1. Ti₅Fe₄Ni in No. 123: DFT-r2SCAN principal EFG component Vzz at the Ni site -0.61 ×10²¹ V/m², EFG asymmetry parameter η at the Ni site 0.00, abs(CQ) for Ni 2.39 MHz, highest ν_NQR(Ni) 1.19 MHz
2. Mg₆Ga₅Ge in No. 65: DFT-r2SCAN Bader volume averaged over Mg sites 6.7 Å^3, Bader volume averaged over Ga sites 29.9 Å^3, Bader volume averaged over Ge sites 32.5 Å^3
3. C11H15N5S in P-1: DFT-HSE06 theoretical bandgap energy 4.08 eV
4. Cs₂LiAcCl₆ in No. 225: r²SCAN+rVV10 average Bader charge of Cs 0.88 e, average Bader charge of Li 0.92 e, average Bader charge of Ac 2.22 e, average Bader charge of Cl -0.82 e
5. Sm(OH)₂Cl in No. 62: DFT-HSE06 (remark: 4f levels left out) theoretical bandgap energy 6.18 eV
6. Cs2Co(SO4)2·6H2O in P21/c: r²SCAN+U me* (DOS) 20 m0, 300 K effective density of conduction-band states NC 2.2e+21 per cm³, ΔE to next CB (same spin) 0.00 eV, absolute energy difference between the majority- and minority-spin conduction band edges 1.04 eV, hole DOS effective mass 14 m0, NV (300 K) 1.3e+21 per cm³
7. Na₂Mn₂PaTe₆ in No. 12: r²SCAN+rVV10 volume 30.4 Å^3/atom
8. Sc₃AsO₇ in No. 20: DFT-r2SCAN average Bader charge of Sc 2.13 e, average Bader charge of As 2.94 e, average Bader charge of O -1.33 e
9. YMnAlS₄ in No. 74: DFT-r2SCAN me* (DOS) 0.44 m0, 300 K effective density of conduction-band states NC 7.3e+18 per cm³, ΔE to next CB (same spin) 0.64 eV, hole effective mass 0.90 m0, hole DOS effective mass 1.8 m0, NV (300 K) 6e+19 per cm³
10. Ba₅Ga₂Sb in No. 140: DFT-r2SCAN Ba 5d partial density of states at the Fermi level per eV per Ba atom 0.42, Ga 4s partial density of states at the Fermi level per eV per Ga atom 0.018, Ga 4p partial density of states at the Fermi level per eV per Ga atom 0.50, Sb 5s partial density of states at the Fermi level per eV per Sb atom 0.003, Sb 5p partial density of states at the Fermi level per eV per Sb atom 0.049
11. Sc4Co5Al in P4/mmm: DFT-r2SCAN plasma energy ħω_p 2.37 eV, root-mean-square Fermi velocity 3.14 ×10⁵ m/s, bulk resistivity × electron mean free path 30.4 ×10⁻¹⁶ Ω m², lowest free-carrier plasma energy 0.86 eV, highest plasma frequency ωp in any direction 2.84 eV, ρλ along the most favorable axis 21.7 ×10⁻¹⁶ Ω m²
12. RbHo(SeO₄)₂ in No. 147: DFT-r2SCAN per-atom electron population of the occupied Rb(4p) states 6.0, mean energy of the filled rubidium 4p states measured from the valence band edge -7.77 eV, per-atom electron population of the occupied Ho(5d) states 1.2, mean energy of the filled holmium 5d states measured from the valence band edge -3.13 eV, per-atom electron population of the occupied Se(4p) states 1.4, mean energy of the filled selenium 4p states measured from the valence band edge -5.04 eV